Calculated properties

Formula & Symmetry & Case & Method & Remark & Migration barrier [eV] \\
\hline
Ag & Fm-3m & impurity-diffusion jump of one copper atom into a neighboring silver vacancy, 2.9 Å jump with fractional vector 0, 0.5, 0.5 & RPBE & not checked against measurements & 0.50 \\